- silver cluster containing 6 atoms, supported on platinum(111), lowest form found, unreacted with the surface: r²SCAN+rVV10 (remark: this method missed its lab check; the program warned about an electronic state) island binding energy per atom with respect to well-separated adatoms (> 0 if bound) 0.16 eV, single-atom removal energy, referenced to an isolated adatom on the surface 0.26 eV, E_form per atom (vs. bulk metal) -0.05 eV, cluster binding energy per atom with respect to atoms in vacuum (> 0 if bound) 3.22 eV, binding energy relative to separate adsorbed clusters of 4 and 2 atoms (positive if bound) 0.47 eV, binding energy relative to separate adsorbed clusters of 3 and 3 atoms (positive if bound) 0.45 eV